Computed values

Formula	Space group	Functional	Formation energy [eV per atom]
YNiIn	Pnma	r2SCAN	-0.55